Calculated properties

crystal  symmetry  theory  remark  InGeGaTe3–InGeScTe3 mixing energy (Imm2 endmembers as reference) [meV per atom]
In2Ge2ScGaTe6  C2  r2SCAN+rVV10  doubtful: the cell and its end members may not have kept one structure  -7.631